Relaxed structures from a DFT study of interstitial C near the interface of Al2O3 on 4H-SiC(0001)

They can include metastable forms and reference structures, such as a clean host or a free molecule. Learned potentials proposed many of the starting structures, and made any amorphous part.

A periodic cell (Al50C76H4O81Si75, charge +2), relaxed in r2SCAN:
286
Lattice="11.0974 0 0 -0.4268 11.0892 0 0.2194 0.2714 24.2736" pbc="T T T"
C 8.165 0.774 0.114
C 10.314 3.057 0.21
C 7.304 3.723 0.196
C 4.269 4.413 0.157
C 6.472 6.633 0.209
C 0.421 8.19 0.191
C 5.573 9.604 0.168
C 0.042 0.067 0.285
C 5.161 1.487 0.295
C 3.415 7.491 0.263
C 8.662 8.892 0.252
C 2.574 10.453 0.271
C 2.201 2.309 0.356
C 1.279 5.212 0.357
C 9.453 5.96 0.408
Si 4.727 6.164 0.73
Si 6.474 0.239 0.782
Si 8.595 2.498 0.771
Si 5.597 3.24 0.803
Si 1.683 6.998 0.832
Si 6.879 8.378 0.768
Si 8.985 10.66 0.842
Si 0.444 1.816 0.863
Si 7.726 5.427 0.866
Si 3.909 9.187 0.878
Si 0.859 9.875 0.867
Si 3.478 1.047 0.963
Si 2.623 4.026 0.968
Si 10.692 4.718 1.031
Si 9.902 7.679 0.969
C 6.457 0.271 2.714
C 8.589 2.502 2.716
C 5.591 3.233 2.72
C 4.723 6.2 2.697
C 1.728 6.954 2.749
C 6.896 8.417 2.701
C 9.01 10.646 2.75
C 3.461 1.035 2.815
C 0.477 1.779 2.767
C 2.6 3.992 2.821
C 7.734 5.452 2.76
C 9.869 7.687 2.834
C 3.877 9.184 2.764
C 0.901 9.904 2.768
C 10.706 4.722 2.871
Si 6.886 1.999 3.341
Si 6.031 4.951 3.308
Si 3.002 5.731 3.339
Si 5.177 7.941 3.314
Si 1.742 0.537 3.401
Si 9.855 1.282 3.378
Si 3.901 2.764 3.405
Si 0.89 3.485 3.436
Si 8.988 4.213 3.415
Si 0.045 6.46 3.445
Si 8.151 7.184 3.384
Si 2.172 8.673 3.39
Si 10.287 9.422 3.404
Si 7.306 10.141 3.36
Si 4.334 10.891 3.395
C 6.051 4.934 5.218
C 2.982 5.706 5.245
C 1.748 0.539 5.3
C 9.854 1.285 5.287
C 6.879 1.999 5.261
C 3.892 2.758 5.302
C 0.889 3.486 5.32
C 8.997 4.233 5.316
C 0.051 6.459 5.336
C 8.151 7.192 5.292
C 5.166 7.919 5.263
C 2.178 8.673 5.298
C 10.288 9.424 5.302
C 7.298 10.137 5.273
C 4.319 10.884 5.295
Si 4.729 6.148 5.582
Si 6.455 0.28 5.904
Si 3.456 1.028 5.913
Si 0.461 1.762 5.925
Si 8.571 2.508 5.92
Si 5.611 3.22 5.885
Si 2.589 3.971 5.903
Si 10.712 4.729 5.937
Si 7.729 5.477 5.908
Si 1.754 6.963 5.931
Si 9.861 7.7 5.92
Si 6.882 8.421 5.904
Si 3.879 9.165 5.91
Si 0.896 9.907 5.925
Si 9.003 10.652 5.909
C 4.632 5.737 7.419
C 6.455 0.285 7.798
C 3.455 1.056 7.805
C 0.458 1.767 7.814
C 8.564 2.528 7.817
C 5.633 3.206 7.792
C 2.559 3.965 7.806
C 10.72 4.736 7.827
C 7.718 5.494 7.814
C 1.774 6.956 7.839
C 9.859 7.706 7.807
C 6.903 8.481 7.81
C 3.882 9.238 7.823
C 0.901 9.905 7.819
C 9.009 10.675 7.801
C 4.862 6.716 8.186
Si 8.143 0.798 8.449
Si 5.182 1.492 8.437
Si 10.276 3.001 8.446
Si 10.716 11.134 8.448
Si 2.149 2.244 8.456
Si 7.31 3.773 8.482
Si 4.255 4.212 8.477
Si 1.322 5.227 8.484
Si 9.456 5.982 8.456
Si 0.453 8.185 8.464
Si 8.613 8.97 8.456
Si 5.605 9.685 8.488
Si 2.583 10.455 8.466
Si 6.699 6.826 8.602
Si 3.305 7.672 8.609
C 8.118 0.789 10.341
C 5.17 1.553 10.303
C 10.265 2.991 10.325
C 4.317 4.485 10.319
C 9.452 6.005 10.327
C 8.573 8.952 10.333
C 10.726 11.122 10.33
C 2.188 2.285 10.359
C 7.31 3.803 10.393
C 1.324 5.215 10.38
C 6.493 6.719 10.426
C 3.423 7.48 10.446
C 0.471 8.167 10.355
C 5.586 9.664 10.39
C 2.603 10.432 10.367
Si 0.466 1.766 10.923
Si 8.551 2.506 10.919
Si 8.999 10.672 10.937
Si 6.409 0.313 11.004
Si 3.478 1.071 10.974
Si 5.616 3.259 10.967
Si 2.601 4.004 10.978
Si 10.684 4.725 10.96
Si 4.755 6.221 10.962
Si 1.71 6.924 11.03
Si 9.85 7.73 10.988
Si 3.881 9.213 11.027
Si 0.9 9.886 10.976
Si 7.807 5.526 11.091
Si 6.884 8.464 11.058
H 0.507 1.729 12.394
H 4.726 6.146 12.446
O 10.576 4.677 12.537
O 6.191 0.388 12.627
O 3.611 1.158 12.635
O 8.419 2.454 12.568
O 5.569 3.194 12.623
O 2.757 4.028 12.642
O 9.746 7.905 12.632
O 6.917 8.308 12.645
O 0.892 9.668 12.609
O 9.071 10.752 12.564
O 8.02 5.7 12.707
O 1.798 6.873 12.677
O 3.789 9.307 12.658
Al 4.264 10.887 13.539
Al 3.925 2.864 13.625
Al 8.13 7.449 13.606
Al 9.346 4.134 13.686
Al 1.984 8.501 13.74
Al 10.191 9.448 13.732
Al 9.578 1.06 13.782
Al 6.898 2.358 13.764
Al 2.546 5.442 13.973
O 10.327 2.646 14.131
O 10.534 11.153 14.393
O 7.969 1.034 14.615
O 5.097 1.88 14.629
O 7.726 3.774 14.602
O 8.709 8.932 14.638
O 2.708 10.192 14.62
O 3.92 4.39 14.748
O 2.886 7.11 14.745
O 2.083 1.792 14.817
O 0.457 8.734 14.8
Al 1.137 11.158 14.901
O 1.248 4.6 14.969
Al 0.703 2.859 15.056
O 9.752 5.259 15.057
O 5.179 10.439 15.148
O 7.615 6.839 15.255
Al 7.916 5.148 15.748
Al 6.7 11.181 15.793
Al 0.118 5.531 16.002
Al 3.841 9.625 16.086
Al 8.148 8.399 16.246
Al 4.758 1.397 16.285
Al 4.447 4.423 16.434
Al 2.85 7.185 16.511
O 10.972 2.408 16.618
Al 0.38 8.63 16.631
O 0.61 10.746 16.617
O 0.989 6.904 16.663
O 6.244 4.406 16.756
O 4.535 8.012 16.836
O 6.421 1.404 16.889
O 2.317 8.91 16.851
O 7.377 10.023 16.916
O 3.489 11.136 17.034
O 4.072 2.801 17.146
O 9.708 8.47 17.157
O 8.886 5.07 17.321
O 3.26 5.552 17.274
Al 0.243 0.993 17.607
O 0.341 4.717 17.645
Al 6.867 2.967 17.695
Al 10.042 3.579 17.747
O 7.296 7.452 17.725
Al 1.929 10.477 17.86
O 8.543 2.631 18.095
Al 5.632 7.782 18.215
O 1.87 1.138 18.391
Al 1.877 5.192 18.413
Al 8.649 6.485 18.367
Al 3.303 2.15 18.598
O 0.582 9.088 18.606
O 9.67 11.21 18.551
Al 7.12 10.312 18.696
O 5.542 9.486 18.892
Al 9.899 9.094 18.978
O 10.671 2.573 19.192
O 2.394 3.587 19.211
Al 9.155 1.454 19.398
O 6.169 3.461 19.351
O 9.829 7.249 19.424
O 2.687 10.023 19.36
O 4.616 1.193 19.469
O 5.359 6.455 19.51
O 7.374 0.816 19.556
O 8.186 9.3 19.617
O 1.689 6.456 19.68
Al 4.306 10.475 19.67
O 8.138 5.51 19.767
Al 1.783 8.428 19.82
Al 6.477 5.116 19.937
Al 1.031 2.832 20.098
Al 5.939 2.04 20.441
O 3.392 8.143 20.584
Al 9.436 6.287 20.919
O 1.523 1.363 21.039
Al 4.42 6.891 21.044
O 10.208 9.696 20.956
O 9.626 1.17 21.197
O 0.667 4.177 21.164
Al 1.497 5.813 21.415
Al 8.514 9.18 21.405
O 4.512 10.339 21.436
Al 11.161 0.263 21.479
O 1.369 9.082 21.51
O 4.429 2.554 21.592
O 3.415 5.473 21.593
O 11.02 6.839 21.738
O 8.283 7.391 21.713
O 7.209 2.333 21.788
O 6.44 5.139 21.777
O 5.723 7.877 21.847
O 9.248 4.683 22.011
Al 3.027 9.33 22.022
O 7.271 10.359 21.965
Al 2.997 1.431 22.107
Al 8.265 0.939 22.368
Al 7.658 3.951 22.5
Al 6.879 6.779 22.549
Al -0.013 8.528 22.504
Al 5.754 9.597 22.469
Al 3.937 4.059 22.587
Al 10.84 4.182 22.712
O 2.749 10.952 23.029
O 0.38 0.336 23.137
O 3.511 8.037 23.113
O 9.359 9.143 23.117
O 2.604 2.805 23.16
O 1.223 5.234 23.206
H 5.352 1.741 23.474
H 9.74 6.284 23.595

A periodic cell (Al50C76H4O81Si75, charge +2), relaxed in r2SCAN:
286
Lattice="11.0974 0 0 -0.4268 11.0892 0 0.2194 0.2714 24.2736" pbc="T T T"
C 8.17 0.783 0.113
C 10.317 3.066 0.214
C 7.308 3.729 0.194
C 4.274 4.421 0.153
C 6.478 6.641 0.201
C 0.426 8.199 0.186
C 8.672 8.902 0.239
C 5.579 9.614 0.156
C 0.046 0.079 0.283
C 5.163 1.493 0.287
C 3.42 7.5 0.252
C 2.575 10.464 0.252
C 2.204 2.318 0.353
C 1.284 5.22 0.354
C 9.462 5.968 0.403
Si 4.733 6.172 0.717
Si 6.892 8.391 0.745
Si 6.478 0.249 0.78
Si 8.598 2.506 0.774
Si 5.6 3.244 0.795
Si 1.687 7.007 0.824
Si 8.991 10.671 0.841
Si 0.448 1.827 0.868
Si 7.735 5.435 0.856
Si 3.907 9.203 0.852
Si 0.862 9.885 0.86
Si 3.48 1.055 0.958
Si 2.627 4.034 0.964
Si 10.699 4.726 1.034
Si 9.908 7.688 0.965
C 6.46 0.283 2.714
C 8.591 2.51 2.72
C 5.592 3.236 2.708
C 7.746 5.462 2.748
C 4.731 6.217 2.7
C 1.73 6.966 2.74
C 6.918 8.436 2.669
C 3.868 9.21 2.73
C 9.017 10.659 2.748
C 3.462 1.048 2.811
C 0.482 1.793 2.772
C 2.606 4 2.815
C 9.874 7.697 2.829
C 0.903 9.916 2.763
C 10.714 4.73 2.874
Si 5.192 7.994 3.246
Si 6.886 2.01 3.349
Si 6.05 4.944 3.283
Si 2.995 5.738 3.324
Si 1.745 0.547 3.403
Si 9.86 1.293 3.384
Si 3.904 2.774 3.407
Si 0.901 3.497 3.447
Si 8.996 4.22 3.416
Si 0.048 6.469 3.445
Si 8.155 7.194 3.375
Si 2.175 8.685 3.381
Si 10.29 9.432 3.403
Si 7.314 10.156 3.358
Si 4.333 10.905 3.392
C 6.062 4.94 5.184
C 3.001 5.724 5.233
C 5.191 8.013 5.151
C 1.749 0.546 5.3
C 9.858 1.297 5.292
C 6.868 2.019 5.277
C 3.894 2.768 5.305
C 0.912 3.503 5.335
C 9.004 4.238 5.317
C 0.056 6.466 5.335
C 8.15 7.2 5.284
C 2.182 8.679 5.29
C 10.29 9.43 5.299
C 7.304 10.154 5.274
C 4.314 10.895 5.295
Si 4.771 6.237 5.356
Si 6.449 0.291 5.911
Si 3.456 1.036 5.92
Si 0.469 1.773 5.93
Si 8.568 2.515 5.927
Si 5.595 3.252 5.907
Si 2.622 3.995 5.928
Si 10.719 4.734 5.943
Si 7.732 5.48 5.904
Si 1.76 6.969 5.933
Si 9.861 7.705 5.92
Si 6.883 8.436 5.893
Si 3.882 9.172 5.9
Si 0.897 9.911 5.923
Si 9.006 10.659 5.912
C 4.816 6.258 7.106
C 6.435 0.282 7.805
C 3.454 1.04 7.81
C 0.462 1.769 7.816
C 8.552 2.518 7.822
C 5.593 3.272 7.824
C 2.609 4 7.838
C 10.714 4.729 7.83
C 7.715 5.476 7.812
C 1.755 6.942 7.842
C 9.847 7.699 7.804
C 6.851 8.425 7.812
C 3.884 9.154 7.826
C 0.897 9.896 7.814
C 8.994 10.657 7.802
C 4.672 6.182 8.34
Si 5.169 1.516 8.445
Si 10.268 2.994 8.445
Si 8.578 8.943 8.45
Si 10.71 11.126 8.441
Si 8.13 0.784 8.451
Si 2.16 2.255 8.457
Si 7.296 3.763 8.495
Si 1.315 5.216 8.494
Si 9.445 5.976 8.456
Si 0.443 8.178 8.463
Si 5.583 9.661 8.493
Si 2.591 10.417 8.46
Si 4.263 4.295 8.62
Si 6.629 6.754 8.586
Si 3.312 7.574 8.621
C 8.105 0.776 10.342
C 5.157 1.541 10.315
C 10.255 2.982 10.321
C 9.436 5.995 10.325
C 8.554 8.936 10.328
C 10.712 11.107 10.322
C 2.171 2.272 10.36
C 7.292 3.787 10.41
C 1.315 5.202 10.392
C 6.46 6.7 10.428
C 0.459 8.155 10.354
C 5.569 9.651 10.399
C 2.593 10.412 10.358
C 4.296 4.442 10.471
C 3.416 7.466 10.472
Si 0.451 1.751 10.913
Si 8.544 2.494 10.912
Si 8.986 10.657 10.931
Si 6.394 0.298 11.009
Si 3.46 1.052 10.96
Si 5.607 3.223 11.045
Si 2.566 3.973 11.033
Si 10.671 4.718 10.958
Si 4.737 6.21 11.039
Si 1.698 6.913 11.04
Si 9.837 7.72 10.983
Si 3.863 9.201 11.047
Si 0.89 9.876 10.968
Si 7.791 5.512 11.09
Si 6.868 8.448 11.053
H 0.479 1.715 12.386
O 10.567 4.673 12.536
H 4.728 6.195 12.525
O 6.186 0.376 12.633
O 3.554 1.122 12.616
O 8.435 2.433 12.564
O 9.742 7.899 12.628
O 6.913 8.292 12.64
O 0.885 9.671 12.604
O 9.074 10.74 12.56
O 5.588 3.13 12.689
O 2.662 3.978 12.698
O 8.016 5.689 12.708
O 1.791 6.867 12.687
O 3.752 9.309 12.681
Al 8.133 7.451 13.604
Al 4.262 10.935 13.588
Al 6.919 2.349 13.732
Al 3.697 2.725 13.739
Al 9.333 4.147 13.682
Al 2.016 8.512 13.722
Al 10.203 9.452 13.719
Al 9.575 1.065 13.763
Al 2.534 5.428 13.987
O 10.31 2.654 14.137
O 10.544 11.172 14.381
O 7.963 1.027 14.603
O 4.943 1.707 14.628
O 7.723 3.765 14.604
O 8.722 8.933 14.635
O 2.719 10.222 14.642
O 2.095 1.842 14.741
O 2.896 7.098 14.749
O 3.872 4.327 14.777
O 0.478 8.753 14.794
Al 1.144 11.163 14.881
Al 0.682 2.882 15.046
O 1.225 4.611 14.986
O 9.738 5.27 15.056
O 5.214 10.364 15.157
O 7.611 6.845 15.254
Al 7.904 5.15 15.743
Al 6.704 11.161 15.779
Al 0.098 5.543 16.011
Al 3.861 9.604 16.093
Al 8.155 8.402 16.241
Al 4.756 1.372 16.33
Al 4.434 4.411 16.443
Al 2.85 7.176 16.513
O 10.997 2.414 16.616
Al 0.392 8.632 16.62
O 0.636 10.774 16.604
O 6.235 4.403 16.75
O 0.987 6.907 16.662
O 4.533 7.989 16.85
O 6.433 1.41 16.866
O 2.322 8.904 16.851
O 7.397 10.027 16.918
O 9.719 8.474 17.149
O 3.522 11.1 17.073
O 4.074 2.788 17.166
O 8.877 5.067 17.318
O 3.252 5.544 17.281
Al 0.259 1 17.61
Al 6.876 2.968 17.684
Al 10.043 3.579 17.744
O 0.326 4.73 17.656
O 7.303 7.456 17.726
Al 1.938 10.473 17.862
O 8.55 2.624 18.084
Al 5.638 7.775 18.218
O 1.884 1.14 18.392
Al 1.867 5.197 18.416
Al 8.654 6.485 18.364
O 9.685 11.21 18.546
Al 3.304 2.159 18.624
O 0.59 9.096 18.595
Al 7.123 10.31 18.692
O 5.548 9.483 18.889
Al 9.906 9.102 18.967
O 10.675 2.571 19.184
O 2.388 3.595 19.218
O 6.182 3.46 19.345
Al 9.161 1.449 19.39
O 9.834 7.254 19.419
O 2.68 10.033 19.376
O 7.379 0.816 19.547
O 4.623 1.196 19.474
O 5.367 6.451 19.511
O 8.196 9.306 19.614
O 1.686 6.462 19.681
Al 4.308 10.475 19.659
O 8.146 5.512 19.767
Al 1.786 8.428 19.815
Al 6.485 5.115 19.935
Al 1.024 2.842 20.103
Al 5.949 2.041 20.437
O 3.403 8.145 20.568
Al 9.441 6.292 20.916
O 10.221 9.705 20.949
O 1.525 1.372 21.034
Al 4.424 6.893 21.041
O 9.629 1.174 21.19
O 0.662 4.185 21.166
Al 1.498 5.819 21.416
Al 8.527 9.187 21.399
O 4.522 10.341 21.427
Al 11.166 0.271 21.478
O 1.377 9.069 21.507
O 4.432 2.563 21.586
O 3.415 5.479 21.591
O 11.02 6.841 21.739
O 8.292 7.4 21.712
O 7.213 2.335 21.785
O 6.446 5.141 21.774
O 5.73 7.882 21.84
O 9.249 4.688 22.012
Al 3.035 9.335 22.005
O 7.282 10.364 21.959
Al 2.998 1.441 22.101
Al 8.272 0.944 22.366
Al 7.662 3.953 22.498
Al 6.886 6.783 22.541
Al -0.005 8.528 22.501
Al 5.763 9.603 22.458
Al 3.94 4.066 22.583
Al 10.84 4.19 22.716
O 2.747 10.96 23.012
O 0.383 0.369 23.136
O 3.517 8.039 23.099
O 9.376 9.159 23.108
O 2.607 2.813 23.157
O 1.226 5.239 23.206
H 5.354 1.74 23.467
H 9.757 6.291 23.591

A periodic cell (Al50C76H4O81Si75, charge +3, net moment 1 μB), relaxed in r2SCAN:
286
Lattice="11.0974 0 0 -0.4268 11.0892 0 0.2194 0.2714 24.2736" pbc="T T T"
C 8.148 0.802 0.106
C 10.295 3.077 0.199
C 7.284 3.749 0.206
C 4.252 4.446 0.187
C 6.444 6.657 0.231
C 0.395 8.222 0.201
C 8.634 8.925 0.239
C 5.564 9.637 0.154
C 0.02 0.106 0.267
C 5.147 1.526 0.313
C 3.396 7.528 0.315
C 2.562 10.49 0.261
C 2.188 2.346 0.382
C 1.258 5.243 0.394
C 9.42 5.98 0.411
Si 4.706 6.189 0.749
Si 6.462 0.274 0.78
Si 8.574 2.519 0.769
Si 5.584 3.274 0.835
Si 1.648 7.042 0.818
Si 6.854 8.408 0.769
Si 0.837 9.927 0.831
Si 8.964 10.692 0.831
Si 0.428 1.849 0.864
Si 7.692 5.446 0.89
Si 9.857 7.71 0.936
Si 3.912 9.236 0.864
Si 3.467 1.082 0.974
Si 2.615 4.067 0.998
Si 10.656 4.724 1.012
C 6.451 0.305 2.715
C 8.571 2.518 2.717
C 4.701 6.238 2.747
C 6.866 8.447 2.704
C 3.9 9.236 2.74
C 0.864 9.974 2.721
C 8.994 10.676 2.74
C 3.45 1.072 2.827
C 0.463 1.822 2.77
C 5.577 3.273 2.757
C 10.668 4.709 2.846
C 7.697 5.471 2.788
C 9.809 7.731 2.791
C 2.59 4.048 2.888
C 1.682 7.015 2.93
Si 2.196 8.861 3.298
Si 1.727 0.591 3.404
Si 9.842 1.306 3.385
Si 6.874 2.026 3.362
Si 3.903 2.788 3.443
Si 8.949 4.216 3.425
Si 5.998 4.986 3.397
Si 3.028 5.766 3.356
Si -0.133 6.439 3.356
Si 8.103 7.21 3.392
Si 5.166 7.967 3.358
Si 10.262 9.456 3.385
Si 7.292 10.168 3.367
Si 4.34 10.937 3.406
Si 0.874 3.51 3.461
Si 1.546 7.165 5.037
C -0.093 6.451 5.223
C 2.19 8.833 5.177
C 1.744 0.572 5.298
C 9.859 1.294 5.291
C 6.875 2.019 5.278
C 3.904 2.76 5.329
C 0.904 3.51 5.341
C 8.998 4.228 5.318
C 6.014 4.974 5.299
C 8.122 7.204 5.29
C 5.155 7.934 5.276
C 10.284 9.433 5.281
C 7.298 10.153 5.274
C 4.327 10.897 5.299
C 3.011 5.741 5.607
Si 6.461 0.295 5.923
Si 3.464 1.018 5.941
Si 0.46 1.769 5.949
Si 8.572 2.504 5.938
Si 5.62 3.244 5.947
Si 7.738 5.473 5.94
Si 9.811 7.723 5.914
Si 6.873 8.442 5.929
Si 3.904 9.177 5.923
Si 0.877 9.953 5.916
Si 8.999 10.659 5.916
Si 2.599 3.872 6.027
Si 10.704 4.719 5.951
Si 4.867 6.237 6.008
C 2.248 6.481 6.56
C 6.462 0.27 7.804
C 3.484 0.998 7.817
C 0.497 1.741 7.828
C 8.586 2.493 7.822
C 5.632 3.237 7.824
C 10.749 4.712 7.83
C 7.767 5.456 7.816
C 1.888 6.803 7.846
C 9.895 7.665 7.781
C 6.894 8.408 7.813
C 3.902 9.129 7.816
C 0.94 9.859 7.79
C 9.023 10.632 7.797
C 2.645 3.921 7.877
C 4.816 6.184 7.864
Si 0.487 8.15 8.429
Si 10.733 11.095 8.447
Si 8.157 0.762 8.457
Si 5.197 1.505 8.452
Si 2.211 2.196 8.498
Si 10.293 2.958 8.461
Si 7.334 3.746 8.486
Si 4.368 4.444 8.496
Si 9.464 5.953 8.464
Si 6.525 6.681 8.503
Si 3.614 7.429 8.542
Si 8.602 8.913 8.45
Si 5.627 9.642 8.477
Si 2.635 10.373 8.469
Si 1.343 5.064 8.551
C 8.141 0.75 10.342
C 5.195 1.517 10.313
C 10.291 2.951 10.333
C 9.48 5.967 10.323
C 0.521 8.11 10.306
C 8.602 8.906 10.316
C 10.752 11.074 10.319
C 2.217 2.232 10.387
C 7.338 3.767 10.392
C 4.349 4.453 10.373
C 1.35 5.155 10.402
C 6.497 6.673 10.37
C 3.493 7.408 10.391
C 5.61 9.622 10.369
C 2.635 10.382 10.359
Si 0.491 1.718 10.932
Si 8.569 2.47 10.927
Si 9.019 10.625 10.929
Si 6.429 0.263 11.001
Si 3.513 1.021 10.988
Si 5.641 3.225 10.972
Si 2.653 3.951 10.999
Si 10.696 4.689 10.976
Si 4.805 6.176 10.999
Si 1.776 6.882 10.994
Si 9.882 7.687 10.969
Si 6.903 8.397 11.018
Si 3.909 9.145 10.995
Si 0.935 9.837 10.952
Si 7.812 5.508 11.067
H 0.509 1.67 12.402
H 4.768 6.167 12.485
O 6.203 0.305 12.619
O 8.445 2.417 12.575
O 5.606 3.155 12.63
O 10.596 4.65 12.55
O 1.849 6.844 12.639
O 9.781 7.874 12.61
O 6.941 8.273 12.61
O 3.791 9.229 12.631
O 0.909 9.615 12.579
O 9.094 10.716 12.553
O 3.646 1.102 12.651
O 2.776 3.978 12.662
O 8.031 5.684 12.685
Al 4.282 10.801 13.511
Al 3.973 2.842 13.632
Al 8.143 7.42 13.583
Al 9.371 4.104 13.699
Al 2.01 8.461 13.712
Al 10.212 9.416 13.71
Al 9.594 1.032 13.773
Al 6.919 2.353 13.787
Al 2.574 5.407 13.972
O 10.35 2.615 14.14
O 10.559 11.123 14.374
O 7.985 1.014 14.614
O 7.753 3.761 14.607
O 8.731 8.903 14.616
O 2.726 10.147 14.599
O 5.15 1.9 14.653
O 3.945 4.374 14.75
O 2.891 7.078 14.738
O 2.105 1.756 14.834
O 0.478 8.701 14.779
Al 1.159 11.125 14.883
O 1.27 4.574 14.97
Al 0.728 2.832 15.062
O 9.77 5.24 15.063
O 5.184 10.417 15.137
O 7.628 6.822 15.244
Al 7.932 5.138 15.747
Al 6.701 11.165 15.783
Al 0.141 5.513 15.992
Al 3.847 9.609 16.076
Al 8.162 8.383 16.223
Al 4.763 1.386 16.284
Al 4.461 4.409 16.435
Al 2.863 7.168 16.501
O 10.99 2.393 16.631
Al 0.395 8.613 16.607
O 0.621 10.711 16.601
O 1.004 6.886 16.667
O 6.255 4.392 16.755
O 4.546 8.004 16.823
O 2.325 8.891 16.847
O 6.425 1.372 16.904
O 7.386 10.008 16.904
O 3.495 11.119 17.028
O 9.722 8.462 17.145
O 4.078 2.788 17.153
O 8.889 5.06 17.328
O 3.275 5.543 17.276
Al 0.256 0.955 17.574
O 0.346 4.708 17.639
Al 6.872 2.95 17.684
Al 10.048 3.571 17.744
O 7.309 7.446 17.717
Al 1.939 10.455 17.852
O 8.548 2.612 18.071
Al 5.647 7.785 18.193
O 1.868 1.113 18.385
Al 1.877 5.196 18.398
Al 8.657 6.478 18.361
Al 3.287 2.145 18.592
O 0.585 9.09 18.611
O 9.684 11.218 18.553
Al 7.12 10.322 18.678
Al 9.899 9.09 18.949
O 5.55 9.483 18.894
O 10.642 2.618 19.23
O 2.386 3.586 19.207
O 6.178 3.462 19.348
O 2.709 9.991 19.346
Al 9.161 1.464 19.388
O 9.822 7.258 19.427
O 4.602 1.199 19.485
O 5.365 6.463 19.503
O 7.37 0.821 19.561
O 8.192 9.316 19.604
O 1.689 6.456 19.676
Al 4.313 10.483 19.659
O 8.138 5.519 19.776
Al 1.78 8.432 19.821
Al 6.479 5.117 19.926
Al 1.02 2.858 20.101
Al 5.94 2.046 20.433
O 3.358 8.121 20.638
Al 9.422 6.303 20.918
O 1.523 1.387 21.038
Al 4.423 6.88 21.018
O 10.205 9.695 20.973
O 9.62 1.168 21.191
O 0.689 4.197 21.192
Al 1.506 5.836 21.411
Al 8.503 9.194 21.385
O 4.501 10.333 21.432
Al 11.162 0.276 21.461
O 1.362 9.127 21.515
O 4.427 2.576 21.608
O 3.416 5.483 21.607
O 11.016 6.856 21.741
O 8.264 7.408 21.724
O 7.201 2.347 21.793
O 6.426 5.151 21.78
O 5.683 7.88 21.88
O 9.24 4.702 22.022
Al 3.022 9.337 22.028
O 7.265 10.369 21.958
Al 2.991 1.465 22.106
Al 8.259 0.953 22.351
Al 7.646 3.965 22.5
Al -0.036 8.556 22.465
Al 5.752 9.614 22.455
Al 3.942 4.077 22.598
Al 6.858 6.788 22.558
Al 10.835 4.206 22.706
O 2.755 10.985 23.029
O 0.366 0.396 23.125
O 9.343 9.173 23.114
O 2.607 2.833 23.189
O 1.217 5.277 23.239
O 3.435 8.049 23.171
H 5.34 1.796 23.491
H 9.682 6.284 23.596
